Compound; Symmetry; System; Theory; B_0 [GPa]
Mn4Ir2H11; P1, triclinic; -; r²SCAN; 71
Sr2SBr2; R-3m, rhombohedral; -; r2SCAN+rVV10; 21
Cs10Rb2TiPb5Sn3S4; P1; -; r2SCAN+rVV10; 13
Co2NiIr3; P-62m, hexagonal; -; r²SCAN; 288
Zr2Mn3Ge; P63/mmc, hexagonal; -; r²SCAN; 95
K3Mg3Co5Te4O24; P312, trigonal; spin-unpolarized; r2SCAN+rVV10; 58
MgMnB4; Pbam; -; r²SCAN; 193
Ti2Fe3Al; R-3m, rhombohedral; -; PBEsol; 177